When Li3Bi3Si2O10 [Pc] is calculated with r2SCAN, the formation energy is -2.10 eV per atom.

We ran r2SCAN on Zr3Au [Pm-3m] and found that its formation energy is -0.25 eV per atom.

When Ti8C5 [R-3m] is calculated with PBEsol, the formation energy is -0.80 eV per atom.

We ran r2SCAN on Y2Ag5 [Ibam] and found that its formation energy is -0.23 eV per atom.

When Mg4ZrTi5O16 [Cm] is calculated with r²SCANh, the formation energy is -3.26 eV per atom.

We ran r²SCAN+rVV10 on Y3ZrO [Pm-3m] (no spin) and found that its formation energy is -1.17 eV per atom.

We ran r²SCANh on HgTeO3 [P-1] and found that its formation energy is -0.80 eV per atom. Measurements on HgTeO3 (phase not stated) find a formation enthalpy of -441.62 kJ/mol.

When ordered Hf0.5Ti0.5N [P4/mmm] is calculated with r²SCAN+rVV10, the formation energy is -1.99 eV per atom.

We ran r²SCAN+rVV10 on Ga4SnO8 [C2/m] and found that its formation energy is -2.09 eV per atom.

When NaCl-type titanium monosulfide is calculated with r2SCAN, the formation energy is -1.41 eV per atom. In the lab, TiS (P63/mmc) shows a formation enthalpy of -65 kcal/mol (298 K).

We ran r2SCAN on Hf6Ir7Al16 [Fm-3m] and found that its formation energy is -0.90 eV per atom.

When ScCdSn [Cmmm] is calculated with r²SCAN+rVV10, the formation energy is -0.48 eV per atom.

We ran r2SCAN on Pt3Cd2Ga [R-3m] and found that its formation energy is -0.51 eV per atom.

When Hf6IrMo11O48 [Cm] is calculated with r²SCAN+rVV10, the formation energy is -2.45 eV per atom.

We ran r2SCAN on Y7V8AsO32 [I-4] and found that its formation energy is -3.07 eV per atom.

When strontium metatantalate (SrTa2O6) [Pm-3] is calculated with r²SCAN+rVV10, the formation energy is -3.27 eV per atom.

When LiGe3SbTe5 [R3m] is calculated with r2SCAN, the formation energy is -0.21 eV per atom.

We ran r2SCAN on Ti4Rh3 [I4/mmm] and found that its formation energy is -0.72 eV per atom.

When Cu16Al32F [I-42m] (no spin) is calculated with r2SCAN, the formation energy is -0.21 eV per atom.

We ran r²SCAN+U on GdMn3V4O12 [Im-3] and found that its formation energy is -2.55 eV per atom.

We ran HSE06 on LaGdO2 [R-3m] and found that its formation energy is -2.86 eV per atom.

We ran r²SCAN+U on Ca8La8Mn7Fe8TiO48 [P1] and found that its formation energy is -2.77 eV per atom.

We ran r²SCAN+rVV10 on Sr2HfS4 [Pbca] and found that its formation energy is -2.17 eV per atom.

We ran r2SCAN on CuCdAlS3 [Cm] and found that its formation energy is -0.89 eV per atom.